| Formula | Space group | Functional | Result |
|---|---|---|---|
| Y3Zn7Ga4 | C2/m, No. 12 | r²SCAN | imaginary part of the dielectric constant due to interband transitions at 3 eV 18; imaginary part of the dielectric constant due to interband transitions at 5 eV 7.9 |
| TaCo3Ga2 | P-3m1 | r²SCAN | on-site magnetic moment m_Ta -0.16 μ_B |
| RbNaAu2Se2 | Amm2, No. 38 | r2SCAN+rVV10 | formation enthalpy -0.71 eV per atom |
| Zn2GeF6 | P-31m, No. 162 | r²SCAN | electron DOS mass m_de 0.65 m0; electron effective density of states (Nc) at 300 K 1.3e+19 cm^-3; energy difference between the first and second conduction bands 2.02 eV; m_h* 1.2 m0; hole DOS mass m_dh 1.9 m0; valence-band effective DOS at 300 K 6.4e+19 cm^-3 |
| Ca3ScHf2As6 | C2/m, No. 12 | r²SCAN | imaginary part of the dielectric constant due to interband transitions at 0.5 eV 15; imaginary part of the dielectric constant due to interband transitions at 0.75 eV 11; imaginary part of the dielectric constant due to interband transitions at 1 eV 5.8; imaginary part of the dielectric constant due to interband transitions at 1.25 eV 9.0; imaginary part of the dielectric constant due to interband transitions at 1.5 eV 14; imaginary part of the dielectric constant due to interband transitions at 2 eV 13 |
| La5Y3Se8 | R-3m | r2SCAN+rVV10 | avg. Bader vol. (La) 23.4 Å^3; avg. Bader vol. (Y) 16.3 Å^3; avg. Bader vol. (Se) 32.0 Å^3 |
| MgZrAuIn | Pmmm | r²SCAN | spectral reflectance R(λ) at 450 nm 39 %; spectral reflectance R(λ) at 550 nm 44 %; spectral reflectance R(λ) at 633 nm 48 %; spectral reflectance R(λ) at 650 nm 49 % |
| Sr2Ag | C2/m, No. 12 | r²SCAN | Bader partial charge averaged over Sr sites 0.90 e; Bader partial charge averaged over Ag sites -1.80 e |
| MgAu3Zn2 | P4/mmm, No. 123 | r²SCAN | density of states at the Fermi energy 0.23 per eV per atom |
| CoMnFeO4 | P4_122, No. 91 | r2SCAN+U | energy above the convex hull 23 meV per atom; density 5.13 g cm⁻³ |
| MgRh3 | I4/mmm, No. 139 | r²SCAN | ρ × λ (worst axis) 11.3 ×10⁻¹⁶ Ω m² |
| Au5ZnSb | P4/mmm, No. 123 | r²SCAN | computed SOC-corrected band gap 0.00 eV |
| Y3GaSi | Cmmm, No. 65 | r²SCAN | Y 4d partial density of states at the Fermi level per eV per Y atom 0.47; Ga 4s partial density of states at the Fermi level per eV per Ga atom 0.006; Ga 4p partial density of states at the Fermi level per eV per Ga atom 0.29; Si 3p partial density of states at the Fermi level per eV per Si atom 0.087 |
| Ti3Ni2Au | P-3m1, No. 164 | r²SCAN | density of states at the Fermi energy 0.60 per eV per atom |
| SrCa3Hf4O12 | Pm, No. 6 | GW (G0W0 from r2SCAN) | computed E_gap 6.78 eV |
| K2Pb2Ge2O7 | P-3, No. 147 | r²SCAN | per-atom electron population of the occupied K(3p) states 6.0; normalized first moment of the occupied K 3p projected density of states about the VBM -11.43 eV; per-atom electron population of the occupied Pb(6s) states 1.6; normalized first moment of the occupied Pb 6s projected density of states about the VBM -5.29 eV; per-atom electron population of the occupied Pb(6p) states 1.2; normalized first moment of the occupied Pb 6p projected density of states about the VBM -2.16 eV |
| CaReN3 | C2/c, No. 15 | r2SCAN + spin-orbit coupling | SOC-induced valence-band spin splitting 0.00 meV; valence-band spin-splitting strength α_v 0.00 eV Å; CB spin splitting 0.00 meV; conduction-band spin-splitting coefficient α 0.00 eV Å |
| Cu(O2)F2 | C2/m, No. 12 | r2SCAN+rVV10 | rigidity modulus 11.1 GPa; elastic modulus 28.7 GPa; Poisson ratio 0.29; density 3.40 g cm⁻³; bulk modulus of elasticity 15.4 GPa; Ranganathan–Ostoja-Starzewski anisotropy index 7.1 |
| CsLiNpSe3 | Cmcm | HSE | computed E_gap 1.98 eV |
| SrPtIn5 | P4/mmm, No. 123 | r²SCAN | computed SOC-corrected band gap 0.00 eV |
| Y4Ni2SnGe4 | C2/m, No. 12 | r²SCAN | V/N 19.9 Å³/atom |
| LaScS3 | Pnma | r²SCAN | band gap pressure coefficient -9.4 meV/GPa; computed V(dE_g/dV) 0.74 eV; computed change in the smallest direct energy gap per unit volumetric strain 0.74 eV; bulk modulus of elasticity 78.1 GPa |
| Ag3Mg2F7 | I4/mmm, No. 139 | r²SCAN | energy above the convex hull 28 meV per atom; cohesive energy 3.99 eV per atom; density 5.52 g cm⁻³ |
| PdPt | I41/amd | r²SCAN | avg. Bader vol. (Pd) 14.0 Å^3; avg. Bader vol. (Pt) 16.3 Å^3 |
| TaV3Mo6 | P-1, No. 2 | r²SCAN | V/N 15.1 Å³/atom |
| MnFe2F6 | P4_2/mnm, No. 136 | r2SCAN+U | avg. Bader vol. (Mn) 10.1 Å^3; avg. Bader vol. (Fe) 9.9 Å^3; avg. Bader vol. (F) 13.9 Å^3 |
| Ca3V2Si3O12 | P-1, No. 2 | HSE | computed direct gap E_g^dir 3.01 eV |
| La3Zn | P4/mmm, No. 123 | r²SCAN | imaginary part of the dielectric constant due to interband transitions at 3 eV 8.7; imaginary part of the dielectric constant due to interband transitions at 5 eV 3.8 |
| CsNa4Ag3F12 | Im-3, No. 204 | r²SCAN | EFG V_zz (Cs) 0.00 ×10²¹ V/m²; EFG V_zz (Na) 0.64 ×10²¹ V/m²; quadrupole asymmetry parameter for sodium 0.00; magnitude of C_Q(Na) 1.61 MHz; maximum sodium nuclear quadrupole resonance (NQR) frequency 0.803 MHz; EFG V_zz (Ag) -9.97 ×10²¹ V/m² |
| WFeB2 | Amm2, No. 38 | r²SCAN | on-site magnetic moment m_W 0.09 μ_B; on-site magnetic moment m_Fe 2.18 μ_B |
| BaNiZn | Pnma, No. 62 | r²SCAN | imaginary part of the dielectric constant due to interband transitions at 0.5 eV 72; imaginary part of the dielectric constant due to interband transitions at 0.75 eV 36; imaginary part of the dielectric constant due to interband transitions at 1 eV 25; imaginary part of the dielectric constant due to interband transitions at 1.25 eV 18; imaginary part of the dielectric constant due to interband transitions at 1.5 eV 17; imaginary part of the dielectric constant due to interband transitions at 2 eV 12 |
| Sr2LaNbN4 | Pmn21 | r²SCAN | B/G 5.66; speed of longitudinal sound waves 4.56 km s⁻¹; transverse elastic wave velocity v_t 1.73 km s⁻¹; average sound velocity 1.96 km s⁻¹; T_Debye 217 K; minimum lattice thermal conductivity 0.62 W/m·K |